Simulation summary

r2SCAN+SOC run on W2 Zr1 [P6_3/mmc] finished: density of states within about 0.4 eV of the Fermi level = 0.559 states/eV per atom
SCAN run on Cd2 Hg2 S3 Te1 [Pmmm] (remark: doubtful: it includes the strain energy of another functional's geometry) finished: energy of formation = -0.3 eV/atom
DFT (r2SCAN) run on In1 S6 Y3 [Cmc2_1] finished: volume = 24 Å³/atom
GAM run on Pb1 Sn1 Te2 [P4/mmm] finished: elastic constant C33 = 75.93 GPa, elastic constant C44 = 14.96 GPa, Poisson's ratio (Hill average) = 0.220, longitudinal speed of sound in a polycrystal = 3.009 km/s, transverse speed of sound in a polycrystal = 1.802 km/s, elastic Debye temperature = 177.2 K; vs experiment: Pb0.50Sn0.50Te (alloy, NaCl structure, Fm-3m): Debye temperature = 181.7 K (from elastic constants, from room-temperature elastic constants)
PET-OMat-S (machine-learned potential) run on As1 Cd1 Cs2 H1 [P2_1/m] finished: energy of formation = -0.3 eV/atom
hybrid DFT (HSE06) run on Pb2 Se1 Te3 Zn2 [P-4m2], under 3 GPa (remark: doubtful: the gap is so narrow that the bands may be crossed or inverted) finished: calculated smallest direct gap = 1.283 eV
DFT (PBEsol) run on Co3AsO8 [R-3m] finished: volume = 10 Å³/atom
MN15 run on Ag1 Au1 S4 Si1 Zn1 [I-4] finished: calculated smallest direct gap = 3.630 eV
DFT (r2SCAN) run on Fe1 Mn1 Se3 [Cmc2_1] (remark: doubtful: it includes the strain energy of another functional's geometry) finished: energy of formation = -0.3 eV/atom
DD-r2SCANH run on Cl8 Pb1 Sr1 Zn2 [I-4] finished: onset of strong absorption (10 per μm) = 6.751 eV, reflectance at 589 nm = 8.293 %, refractive index at 589 nm = 1.809, extinction coefficient at 589 nm = 0.000, refractive index at 193 nm = 2.367, extinction coefficient at 193 nm = 0.000
DFT (PBEsol) run on Cd2 S3 Se2 Zn3 [R-3m] finished: volume = 18 Å³/atom
DFT (r2SCAN) run on SrLa3Mg4 [P4/mmm] finished: energy of formation = -0.1 eV/atom
SevenNet-0 (machine-learned potential) run on Ga1 Hf4 Mn1 [P4/mcc] finished: bulk modulus = 116 GPa
DFT (r2SCAN) run on Ca2 Rh1 [I4/mmm] finished: energy of formation = -0.3 eV/atom
DFT (r2SCAN) run on Al1 Mn1 Nb1 Rh1 [F-43m] finished: bulk modulus = 223 GPa
DFT (PBEsol) run on Al2 Co8 Ti1 W1 [P3m1] finished: net moment = 0.3 μB/atom